Calculated properties

## RbNa₅P₂ (#156)
DFT (PBEsol) results
lowest zone-center optical phonon frequency (negative if imaginary): 58.30 1/cm